According to r2SCAN, Ca7Rh2Au2 [Imm2] has a colour CIELAB (L*) of 79, a colour CIELAB (a*) of -1, a colour CIELAB (b*) of 5 and a colour CIELAB (C*) of 5.
At the r2SCAN+rVV10 level, K2NaAlBi2 [Ibam] shows a mean Bader basin volume (K) of 25.2 Å³, a mean Bader basin volume (Na) of 10.7 Å³, a mean Bader basin volume (Al) of 14.5 Å³ and a mean Bader basin volume (Bi) of 63.1 Å³.
At the r2SCAN level, the Ca-Ga-Al compound Ca6GaAl [I4/mmm] shows an electrons per atom (filled shells, Ga 4s) of 1.7, a band centre from the Fermi level (filled shells, Ga 4s) of -5.73 eV, an electrons per atom (filled shells, Ga 4p) of 3.1, a band centre from the Fermi level (filled shells, Ga 4p) of -1.36 eV, an electrons per atom (filled shells, Al 3p) of 3.0 and a band centre from the Fermi level (filled shells, Al 3p) of -1.33 eV.
At the r2SCAN+rVV10 level, Y3SbS [Cmcm] shows a mean Bader basin volume (Y) of 19.5 Å³, a mean Bader basin volume (Sb) of 42.0 Å³ and a mean Bader basin volume (S) of 27.3 Å³.
According to r2SCAN, Sc3O2N [Immm] has an interband ε2 (3 eV) of 0.79 and an interband ε2 (5 eV) of 2.1.
According to r2SCAN+rVV10, ThCl4 [I41/amd] has a mean Bader charge (Th) of 2.64 e and a mean Bader charge (Cl) of -0.66 e.
At the r2SCAN+rVV10 level, nickel iridium selenide (NiIrSe4) [P2/m] shows a magnetic moment of 0.0 μB/atom.
According to r2SCAN, the Sc-Pt-Zn compound Sc6PtZn5 [Cmmm] has an electrons per atom (filled shells, Sc 3d) of 2.1, a band centre from the Fermi level (filled shells, Sc 3d) of -1.81 eV, an electrons per atom (filled shells, Pt 5d) of 9.0, a band centre from the Fermi level (filled shells, Pt 5d) of -3.86 eV, an electrons per atom (filled shells, Zn 3d) of 9.9 and a band centre from the Fermi level (filled shells, Zn 3d) of -7.30 eV.